Simulation summary

transition-state theory on HSE06-D3(BJ)//r2SCAN+rVV10 with a CCSD(T) cluster correction gives the etch step (*N)2(*NH)SiH + HF(g) + HF(g) → (*N)2(*NH)SiF + HF(g) + H2(g) (HF replacing H, with a second HF as the proton's relay) on β-Si₃N₄(0001) at 6.0 Si-H/nm² plus 6.0 NH/nm² (1.50 nm² cell) (remark: r2SCAN+rVV10 missed its lab check on barriers) a log10 of the rate constant of crossing the barrier in s⁻¹ (from the adsorbed state, 25 °C) of -19.1, a log10 of the rate constant of crossing the barrier in s⁻¹ (from the adsorbed state, 250 °C) of -5.8 and a log10 of the rate constant of crossing the barrier in s⁻¹ (from the adsorbed state, 600 °C) of 1.3. LAK on r2SCAN geometries predicts that an O atom (bonded to 3 Ga; 3.86 Å from the defect) (the lower in coupling of 2 such) at an O vacancy (charge 0; the missing O was bonded to 3 Ga; nearest metals Ga at 1.5 Å, Ga at 1.7 Å, Ga at 2.9 Å, Ga at 3.0 Å and Zn at 3.5 Å) in amorphous oxide of Ga and Zn in the atomic ratio 5:1 (remark: such values missed their lab check; a learned potential made the glass) has a quadrupole coupling C_Q of ¹⁷O of 4.33 MHz. r2SCAN meta-GGA predicts that Cd on Zn's site in Zn2SnO4 (P4122) (on the 4c site with 4 O neighbours at a mean 1.99 Å) has a distance from the Cd atom to its nearest neighbour, O (charge 0) of 2.13 Å and a displacement of the Cd atom from the lattice site (charge 0) of 0.02 Å. RPBE ΔSCF on r2SCAN+rVV10 geometries predicts that a P atom (bonded to 4 O) of intact adsorbed PO(OMe)3 on bare Cu(111) (coverage 1.14 per nm²) (remark: its lab check passed, but had no case like this; the hole is probably overscreened in this small cell) has a core-level P 2p3/2 binding energy (from the Fermi level, calibrated to one measured line) of 134.59 eV. r2SCAN+rVV10//rev-vdW-DF2 predicts that the reaction Ru(C2H5)Cp(CO)2* → Ru(C2H5)(CO)2* + (Cp)* on Ru(0001) precovered with 10.1 H per nm² (1.59 nm² cell) (remark: the same calculation in rev-vdW-DF2 missed its lab check on clean surfaces' barriers; the barrier may be too high, as the path starts above the reactants' lowest state; the search may have missed a lower arrangement of the layer; DFT didn't follow the whole path) has an activation barrier from the adsorbed reactant of 1.42 eV and an energy of the transition state relative to the gas-phase reactant of -1.49 eV. PBEsol on HSE06 geometries predicts that F on O's site next to Zn on In's site in bixbyite In2O3 (Ia-3) (charge +1, spin 1/2, on the In site with 6 O at a mean 2.19 Å, about C1 symmetry, nucleus: In with 6 O at 2.12 to 2.26 Å, 3.86 Å from the atom with the most spin) has a quadrupole coupling eQVzz/h of ¹¹⁵In of 142 MHz and a net spin on the atom (in its Voronoi cell) of -0.002 electrons. HSE06-D3(BJ)//r2SCAN+rVV10 gives the reaction WF6 → WF5* + F* (dissociative adsorption) on bare Cu2O(111) (1.24 nm² cell) (remark: not checked against measurements; includes a rearrangement of the surface; other bonds change too) an adsorption energy before reaction (negative if bound) of -1.45 eV. PBEsol on HSE06 geometries gives a Sc_Zr-C_O pair in monoclinic zirconium(IV) oxide (charge +1, spin 1, on the O site with 3 Zr at a mean 2.09 Å, about C1 symmetry) a net spin on all the C atoms of 1.08 electrons, a net spin on all the O atoms of 0.56 electrons, a net spin on all the Sc atoms of 0.09 electrons and a net spin on all the Zr atoms of 0.27 electrons. r2SCAN ΔSCF on r2SCAN+rVV10 geometries predicts that a surface Al atom (bonded to 3 N, and to Cl of the adsorbate; 1.8 Å below the adsorbate-free surface's top heavy atom; one of 2 alike) beside intact adsorbed SiH2Cl2 on AlN(0001) with 75% F coverage relative to the top-layer Al sites (coverage 1.00 per nm²) (remark: its lab check passed, but had no case like this; the slab has an unscreened polarization field; the slab's own field lowers the top's lines by roughly 0.55 eV against the substrate's; its calibration, in a metal, may not carry over; at best metastable, as a reacted form is lower; a bond of the surface opens) has a core-level Al 2p3/2 binding energy (from the vacuum level of the adsorbate-free surface, calibrated to one measured line) of 80.43 eV. rev-vdW-DF2//r2SCAN+rVV10 predicts that the reaction C2H5* + H* → C2H6(g) (recombinative desorption) at two bonded surface atoms (Ga-C2H5 and As-H) on otherwise unpassivated GaAs(110) surface (1.35 nm² cell) (remark: r2SCAN+rVV10 missed its lab check on barriers; a higher saddle may lie on the way) has an activation barrier of 1.39 eV and a reverse barrier (from the adsorbed products) of 1.86 eV. RPBE on r2SCAN geometries predicts that niobium diffusion by exchange with a vacancy in Ni₂Si (dinickel silicide) (Pnma) (on Ni's site, paired with a vacancy of Ni, axes b < a < c) (remark: the same calculation in r2SCAN missed its lab check) has an activation energy of diffusion at a fixed vacancy concentration of 1.42 eV. LAK on r2SCAN geometries predicts that a Ga atom (with a share of the trapped electrons; neighbours O at 1.94, 1.97, 2.01 and 2.04 Å; nearest metal Ga at 2.52 Å; 1.43 Å from the defect) at an O vacancy (charge 0; the missing O was bonded to 3 Ga; nearest metals Ga at 1.4 Å, Ga at 1.7 Å, Ga at 2.3 Å, Ga at 3.3 Å and Ga at 3.4 Å) in a-Ga₂O₃ (remark: such values missed their lab check; a learned potential made the glass; includes a lasting rearrangement of the glass) has a quadrupole coupling C_Q of ⁷¹Ga of -18.4 MHz and a field-gradient asymmetry η of 0.80.